DFT results

compound  symmetry  case  method  remark  result
Ta₂TiPt₂Se₁₀  Cm, No. 8  free-standing 2D crystal, 1 layer  HSE06+D3(BJ)  -  work function 5.24 eV
TiNb3C2N2  R3m  neutral H interstitial, 32-atom cell  DFT (LDA)  -  density of states within about 0.4 eV of the Fermi level 0.321 states/eV per atom
PdNiIn₂  Fm3̄m, No. 225  (1 1 0) slab, 6.8 Å film  hybrid DFT (HSE06)  -  density of states within about 0.2 eV of the Fermi level 0.445 states/eV per atom
YbPb  P4/mmm, No. 123  -  r²SCAN+D3(BJ)  doubtful  density of states within about 0.2 eV of the Fermi level 0.337 states/eV per atom; mean Fermi velocity 10.90 10⁵ m/s
VOF  Pnma  -  MACE-MPA-0 (machine-learned potential)  -  volume 10.3 Å³ per atom
SrAuAs  P6̄m2, No. 187  (112̄0) slab, 4.4 Å film  optPBE-vdW  -  electron affinity 3.32 eV
Bi₂Sb₄SeTe₈  Cm, No. 8  free-standing 2D crystal, 1 layer  r²SCAN+D3(BJ)  doubtful  electron affinity 4.20 eV
PtHg  P4/mmm, No. 123  (1 1 0) slab, 8.4 Å film  DFT (PBEsol)  -  density of states within about 0.2 eV of the Fermi level 0.379 states/eV per atom